DFT results

DFT (PBE) gives trigonal MgHg3S2Te2 [#156] a wavenumber of the lowest-lying optical phonon at the Brillouin zone centre (negative if imaginary) of 17.01 cm⁻¹.
DFT (PBE) gives rhombohedral Zn3Ga2O6 [#160] a wavenumber of the lowest-lying optical phonon at the Brillouin zone centre (negative if imaginary) of 56.44 cm⁻¹.
DFT (PBE) gives trigonal ScCu2GaO4 [#164] a wavenumber of the lowest-lying optical phonon at the Brillouin zone centre (negative if imaginary) of 50.16 cm⁻¹, a direction-averaged optical dielectric constant of 5.904 and a directionally averaged long-wavelength refractive index of 2.430.
MACE-MPA-0 (machine-learned potential) predicts that chalcopyrite CdGeAs2 (-0.75% biaxial strain parallel to (001)) has a wavenumber of the lowest-lying optical phonon at the Brillouin zone centre (negative if imaginary) of 38.22 cm⁻¹.
DFT (PBEsol) predicts that rhombohedral K4CdP2 [#166] (+0.8% uniaxial deformation along [11-20]) has a wavenumber of the lowest-lying optical phonon at the Brillouin zone centre (negative if imaginary) of 51.54 cm⁻¹.
revPBE gives lonsdaleite Ge (+1% uniaxial deformation along [11-20]) a wavenumber of the lowest-lying optical phonon at the Brillouin zone centre (negative if imaginary) of 52.73 cm⁻¹.
DFT (LDA) gives Cd2STe [P3m1] (+1% biaxial strain in the (0001) plane) a wavenumber of the lowest-lying optical phonon at the Brillouin zone centre (negative if imaginary) of 31.58 cm⁻¹.
MACE-MPA-0 (machine-learned potential) predicts that KLaHf2O6 [I-42m] has a wavenumber of the lowest-lying optical phonon at the Brillouin zone centre (negative if imaginary) of -97.34 cm⁻¹.